Computed values

formula & symmetry & case & functional & result \\
\hline
cubic indium(III) arsenide & F4̄3m & in shear on (110) along [1-10], other stresses relaxed & DFT (r2SCAN) & strain perpendicular to the slip plane at a shear strain of 42% -9.3 %; strain perpendicular to the slip plane at a shear strain of 45.5% -10.7 %; strain perpendicular to the slip plane at a shear strain of 49% -12.0 %; strain perpendicular to the slip plane at a shear strain of 52.5% -13.4 % \\
cubic nickel disilicide & Fm3̄m & fluorite-type structure, in shear on (001) along [100], other stresses relaxed & DFT (r2SCAN) & strain perpendicular to the slip plane at a shear strain of 1.4% 0.1 %; strain perpendicular to the slip plane at a shear strain of 3.5% 0.3 %; strain perpendicular to the slip plane at a shear strain of 7% 1.1 %; strain perpendicular to the slip plane at a shear strain of 10.5% 1.8 %; strain perpendicular to the slip plane at a shear strain of 14% 2.2 %; strain perpendicular to the slip plane at a shear strain of 17.5% 2.2 % \\
BAs & F-43m & under a constant hydrostatic pressure of 4 GPa, in shear on (111) along [11-2], other stresses relaxed, stress and strain counted from the hydrostatic state & DFT (r2SCAN) & strain perpendicular to the slip plane at a shear strain of 21% 0.8 %; strain perpendicular to the slip plane at a shear strain of 24.5% 0.9 %; strain perpendicular to the slip plane at a shear strain of 28% 0.9 %; strain perpendicular to the slip plane at a shear strain of 31.5% 0.9 %; strain perpendicular to the slip plane at a shear strain of 35% 0.9 %; strain perpendicular to the slip plane at a shear strain of 38.5% 0.9 % \\